Relaxed structures from a DFT study of rock-salt MgO with 2 Be for Mg in 16 formula units; one quasi-random cell, (111) film clamped to the lattice of NbN

They can include metastable forms, forms that only their symmetry keeps from distorting, and reference structures, such as a clean host or a free molecule. Many lattices were held, and may come from another functional. Learned potentials proposed many of the starting structures, and made any amorphous part.

A crystal, started in the rock salt structure (2 Be, 14 Mg and 16 O atoms), loosely relaxed in PBEsol while clamped as a (111) film:
32
Lattice="4.1849 4.0025 4.1764 4.3175 4.2791 -4.4558 -4.3278 4.5172 -4.3405" pbc="T T T"
Mg -0.1 6.697 -6.661
O 2.118 6.688 -6.608
Be 2.543 8.177 -6.213
O 2.097 8.561 -4.703
O 4.143 6.418 -4.494
Mg 4.33 4.354 -4.407
O -2.149 4.589 -4.448
Mg 2.088 6.422 -4.419
O -0.248 6.469 -4.353
Be -1.805 6.036 -3.889
Mg 4.248 6.315 -2.407
O 4.199 8.529 -2.425
Mg 2.041 8.62 -2.378
O 4.115 4.243 -2.301
O 2.001 6.461 -2.344
Mg 2.089 4.25 -2.243
O -0.217 4.265 -2.167
Mg -0.069 6.516 -2.22
Mg 0.119 2.152 -2.144
Mg 6.36 6.214 -0.329
O 4.199 6.315 -0.261
Mg 4.195 8.361 -0.311
O 6.265 8.367 -0.329
Mg 4.112 4.178 -0.206
Mg 2.039 6.442 -0.157
O -0.122 6.472 -0.163
O 2.038 4.403 -0.132
Mg 0.019 4.234 -0.031
O 6.321 6.159 1.727
O 2.122 2.052 1.913
O 4.21 4.117 1.965
Mg 2.062 4.157 1.951

A crystal, started in the rock salt structure (2 Be, 14 Mg and 16 O atoms), relaxed in PBEsol while clamped as a (111) film:
32
Lattice="4.2018 4.0901 4.0773 4.3231 4.3083 -4.4888 -4.3334 4.488 -4.3075" pbc="T T T"
O 1.976 6.784 -6.581
O 0.051 8.723 -6.593
Be 1.598 8.301 -6.202
O 1.96 8.643 -4.684
Mg 2.135 6.484 -4.465
O 4.163 6.5 -4.55
Mg 0.046 4.373 -4.37
O -2.165 4.589 -4.408
O -0.269 6.491 -4.346
Be -1.811 6.038 -3.869
Mg 4.058 10.66 -2.563
Mg 4.261 6.475 -2.466
O 4.219 8.597 -2.51
O 2.089 6.538 -2.387
Mg 2.041 8.69 -2.432
Mg 2.144 4.299 -2.258
O 0.11 4.351 -2.265
Mg -0.016 6.469 -2.253
Mg 0.125 2.28 -2.151
Mg 6.383 6.326 -0.416
O 6.364 8.493 -0.433
O 4.214 6.413 -0.317
Mg 0.004 4.293 -0.187
O -0.125 6.509 -0.216
Mg 2.052 6.539 -0.183
Mg 4.099 4.256 -0.13
O 2.086 4.493 -0.148
Mg 0.023 0.1 -0.031
O 6.383 6.282 1.635
O 2.117 2.099 1.892
Mg 2.056 4.215 1.904
O 4.22 4.235 1.925
